First-principles data

## 4H-carborundum, under biaxial strain of -4.5% in the (0001) plane
HSE06@PBE results
computed direct band gap: 4.153 eV
measured: unstrained SiC (cubic, F-43m): smallest direct gap 6.0 eV (300 K)